crystal  space group  functional  remark  energy relative to the composition-weighted average of KBr$_{2}$ and KI$_{2}$ in their C2/m forms [meV atom⁻¹]
BrIK  C2/m  hybrid DFT (HSE06)  doubtful: it includes the strain energy of another functional's geometry  -45.80